r²SCAN+rVV10 gives cubic Sc$_2$O$_3$ (110) with a hexagonal Zr$_5$Al$_3$C (10-10) overlayer a smallest cross-interface atomic separation of 1.87 Å and a dipole potential step across the interface of 2.30 eV.